According to r2SCAN, a self-localized hole in antiferroelectric ZrPbO<sub>3</sub> has a trapping energy of 0.29 eV, a level above valence band of 1.22 eV and a distortion energy of 0.93 eV.
At the r²SCAN+rVV10 level, a self-localized hole in InSiS<sub>3</sub> [#12] shows a trapping energy of 0.27 eV, a level above valence band of 0.75 eV, a distortion energy of 0.48 eV and a hopping barrier of 0.27 eV.
At the r2SCAN level, electron self-trapping in defect zinc-blende Si<sub>3</sub>P<sub>4</sub> (remark: no self-trapped carrier was found) shows a trapping energy of 0.00 eV.
According to r2SCAN, electron self-trapping in Ca<sub>2</sub>Mg(PO<sub>4</sub>)<sub>2</sub>·2H<sub>2</sub>O [#2] (remark: no self-trapped carrier was found) has a trapping energy of 0.00 eV.